compound; space group; system; theory; remark; ΔE_f [eV]
Si5 Sn1; Cmc2₁, No. 36; Si_Sn⁰ center, silicon-rich, 36 atoms/cell; PET-OMat-S (machine-learned potential); -; 0.59
Co1 Si1 Ta4; P4/mcc, No. 124; V_Ta⁰ center, 24-atom host supercell, chemical potentials taken from the elemental phases; HSE06; doubtful: it includes the strain energy of another functional's geometry; 4.18
Al4 Ge2 Mg2 Rh1; C2/m, No. 12; V_Ge⁰ center, 36-atom host supercell, chemical potentials taken from the elemental phases; HSE06; doubtful: it includes the strain energy of another functional's geometry; 1.75
In6 Ni1 Rh5; P2/m, No. 10; V_In⁰ center (next to 6 In, 1 Ni and 7 Rh), 24-atom host supercell, chemical potentials taken from the elemental phases; TM; doubtful: it includes the strain energy of another functional's geometry; 2.69